Task: estimate the DFT (PBE) result for cubic GaAl3As4 (No. 221).
Answer: density 4.942 g/cm³, mean nearest-neighbour distance 2.664 Å, unit-cell edge length a 5.329 Å, mean bond length at the Al site for 6-fold coordination 2.664 Å and mean bond length at the Ga site for 6-fold coordination 2.664 Å

Task: estimate the DFT (PBE) result for monoclinic AlSc2N3 (No. 12).
Answer: density 4.178 g/cm³, mean nearest-neighbour distance 2.151 Å, unit-cell edge length a 5.378 Å, lattice parameter b 9.310 Å, cell parameter along the c axis 5.357 Å and ∠(a, c) of the conventional cell 109.6 degrees

Q: What does DFT (PBEsol) give for monoclinic Ga2AlInAs2Bi2 (No. 6)?
A: The density is 6.207 g/cm³, the mean nearest-neighbour distance is 2.547 Å, the unit-cell edge length a is 7.452 Å, the lattice parameter b is 4.313 Å, the cell parameter along the c axis is 7.489 Å and the ∠(a, c) of the conventional cell is 109.3 degrees.

Q: What does DFT (PBEsol) give for trigonal Nb3Sr2BaO9 (No. 164)?
A: The density is 6.176 g/cm³, the mean nearest-neighbour distance is 2.180 Å, the unit-cell edge length a is 5.714 Å, the cell parameter along the c axis is 6.991 Å, the mean bond length at the Sr site for 12-fold coordination is 2.849 Å and the mean bond length at the Ba site for 12-fold coordination is 2.870 Å.

Task: estimate the DFT (PBEsol) result for HfSnO4 (P21/c).
Answer: density 8.087 g/cm³, mean nearest-neighbour distance 2.065 Å, unit-cell edge length a 5.786 Å, lattice parameter b 4.799 Å, cell parameter along the c axis 5.768 Å and ∠(a, c) of the conventional cell 112.2 degrees

Task: estimate the DFT (r2SCAN) result for monoclinic Nb3TaN4 (No. 5).
Answer: density 9.860 g/cm³, mean nearest-neighbour distance 2.216 Å, unit-cell edge length a 4.108 Å, lattice parameter b 10.29 Å, cell parameter along the c axis 4.108 Å and ∠(a, c) of the conventional cell 90.04 degrees

Q: What does DFT (PBEsol) give for tetragonal GaRbO2 (No. 141)?
A: The density is 4.270 g/cm³, the mean nearest-neighbour distance is 2.221 Å and the mean bond length at the Ga site for 4-fold coordination is 1.808 Å.

Task: estimate the DFT (PBE) result for trigonal NbTa2Na3O9 (No. 164).
Answer: density 5.871 g/cm³, mean nearest-neighbour distance 2.152 Å, unit-cell edge length a 5.626 Å, cell parameter along the c axis 6.890 Å, mean bond length at the Ta site for 6-fold coordination 1.990 Å and mean bond length at the Nb site for 6-fold coordination 1.987 Å